{"formula": "LaPt2Si2", "sg": "I4/mmm", "case": "neutral C interstitial, 25-atom cell", "xc": "BLYP", "density of electronic states g(E) within roughly 0.4 eV on either side of the Fermi level [states/eV per atom]": 0.413}
{"formula": "LaBi2", "sg": "Cmce", "case": "Y-on-La substitution, 1 in 8", "xc": "rev-vdW-DF2", "substitution energy [eV]": 0.5}
{"formula": "C2Si3", "sg": "Cm", "case": "B-on-Si substitution (site 2 of 6), 4.17% B", "xc": "PBEsol", "a [Å]": 16.94, "length of lattice vector b [Å]": 3.119, "cell length c [Å]": 4.593, "average distance from the impurity site to its closest neighbour [Å]": 1.663, "relative change in volume per atom [%]": -1.932}
{"formula": "VSe2", "sg": "P-3m1", "case": "sheet, 3 layers", "xc": "PBE+D3(BJ)", "remark": "not the ground state", "cleavage energy [J/m^2]": 0.6}
{"formula": "Ruddlesden–Popper Cs2CdCl4", "case": "(100) surface, 5.4 Å film", "xc": "HSE06", "calculated lowest direct bandgap [eV]": 5.261}
{"formula": "1T-PtSe2", "sg": "P-3m1", "case": "sheet, 1 layer", "xc": "LDA (VWN)", "remark": "doubtful: it includes the strain energy of another functional's geometry", "cleavage energy [J/m^2]": 0.4}
{"formula": "L11 CoPt", "case": "(11-20) surface, 5.3 Å film", "xc": "PBEsol", "surface energy [J/m^2]": 2.4}
{"formula": "LiAg2Cd", "sg": "Fm-3m", "case": "(110) surface, 9.1 Å film", "xc": "r²SCAN", "remark": "doubtful", "density of electronic states g(E) within roughly 0.2 eV on either side of the Fermi level [states/eV per atom]": 0.396}
{"formula": "Zn5Se2Te3", "sg": "Cm", "case": "neutral Zn vacancy (site 1 of 5), 30-atom cell", "xc": "PBEsol", "average outward displacement of the defect's nearest neighbors [Å]": -0.081, "largest displacement of a host atom [Å]": 0.275}
{"formula": "Zn3STe2", "sg": "Cm", "case": "(010) surface, 6.3 Å film", "xc": "HSE06@PBE", "electron affinity χ [eV]": 3.4}
{"formula": "Sn2SiGe", "sg": "Imm2", "xc": "PET-OMat-S (machine-learned potential)", "bulk modulus B_0 [GPa]": 49}
{"formula": "NbMn", "sg": "R-3m", "case": "(10-10) surface, 6.0 Å film", "xc": "PBE", "remark": "doubtful", "WF [eV]": 4.0}
{"formula": "NiAgCu2", "sg": "P21/m", "case": "(010) surface, 7.9 Å film", "xc": "PBE", "remark": "doubtful: it includes the strain energy of another functional's geometry", "surface energy [J/m^2]": 1.5}
{"formula": "GeSiO4", "sg": "C2221", "case": "(110) surface, 10.2 Å film", "xc": "PBE+D3(BJ)", "remark": "doubtful: it includes the strain energy of another functional's geometry", "surface energy [J/m^2]": 1.0}
{"formula": "CsCNS", "sg": "Pnma", "case": "(100) surface, 7.9 Å film", "xc": "PBE0@PBE", "calculated E_g [eV]": 5.8}
{"formula": "scotlandite (PbSO3)", "case": "(010) surface, 10.6 Å film", "xc": "PBE", "electron affinity χ [eV]": 3.0}
{"formula": "TiIrSi2", "sg": "P21/m", "case": "(010) surface, 8.0 Å film", "xc": "PBE", "remark": "doubtful: it includes the strain energy of another functional's geometry", "surface energy [J/m^2]": 1.4}
{"formula": "InGaMgO4", "sg": "R3m", "case": "(11-20) surface, 6.7 Å film", "xc": "PBEsol", "calculated lowest direct bandgap [eV]": 1.884}
{"formula": "hcp Ni", "case": "(10-10) surface, 4.3 Å film", "experiment": "Ni (Fm-3m): mean surface energy 1.73 J/m²", "xc": "PET-OMat-S (machine-learned potential)", "surface energy [J/m^2]": 2.0}
{"formula": "Ga7AsSb6", "sg": "Cm", "xc": "r2SCAN+rVV10", "remark": "doubtful", "density of electronic states g(E) within roughly 0.4 eV on either side of the Fermi level [states/eV per atom]": 0.025}
{"formula": "LaH3", "sg": "Fm-3m", "case": "(110) surface, 9.7 Å film", "experiment": "bulk LaH3 (Fm-3m): optical gap 1.87 eV", "xc": "r²SCAN", "calculated lowest direct bandgap [eV]": 1.078}
{"formula": "TiSnSe4", "case": "Bi-on-Se substitution (next to 1 Sn and 2 Ti) in a sheet, 4.17% Bi", "xc": "PBEsol", "remark": "doubtful", "WF [eV]": 5.3}
{"formula": "L12 Fe3Ni", "case": "(111) surface, 8.1 Å film", "xc": "PBEsol", "density of electronic states g(E) within roughly 0.2 eV on either side of the Fermi level [states/eV per atom]": 1.304, "electron spin polarization in an energy window around E_F [%]": -20.50, "largest local spin magnetic moment μ_spin [μ_B]": 2.601}
{"formula": "Ba2FeNbO6", "sg": "P4/mmm", "case": "Pb-on-Ba substitution, 1 in 6", "xc": "PBEsol", "remark": "not the ground state; doubtful", "substitution energy [eV]": 4.1}
{"formula": "GeS2", "case": "Ga-on-Ge substitution in a sheet, 25% Ga", "xc": "LDA", "WF [eV]": 6.0}
{"formula": "Ag2HgSiTe4", "sg": "I-42m", "xc": "LDA", "volume [Å³ per atom]": 30}
{"formula": "rock-salt HfN", "sg": "Fm-3m", "case": "(001) surface, 11.3 Å film", "experiment": "HfN (Fm-3m): work function 3.7 eV", "xc": "PBE", "WF [eV]": 2.3}
{"formula": "NaTaN2", "sg": "R-3m", "case": "neutral N vacancy, 28-atom cell, from the pure elements", "xc": "SevenNet-0+D3(BJ) (machine-learned potential)", "ΔE_f [eV]": 2.8}
{"formula": "NbWS4", "case": "neutral Nb vacancy in a sheet, 36-atom cell, from the pure elements", "xc": "PET-OMAD-S (machine-learned potential)", "ΔE_f [eV]": 7.3}
{"formula": "tetragonal PbTiO3", "sg": "P4mm", "case": "neutral Ti vacancy, 30-atom cell", "xc": "PBEsol", "remark": "doubtful", "average outward displacement of the defect's nearest neighbors [Å]": 0.328, "largest displacement of a host atom [Å]": 1.278}
{"formula": "Rb2NiF6", "sg": "Fm-3m", "case": "O-on-F substitution, 16.7% O", "xc": "HSE03", "calculated gap between the highest occupied and lowest unoccupied levels [eV]": 0.573, "net spin magnetic moment per cell [μ_B]": 1, "largest local spin magnetic moment μ_spin [μ_B]": 0.830}
{"formula": "glaserite-type K3NaSe2O8", "sg": "P-3m1", "case": "Nb-on-Se substitution, 1 in 6", "xc": "r2SCAN+D3(BJ)-ATM", "substitution energy [eV]": -3.6}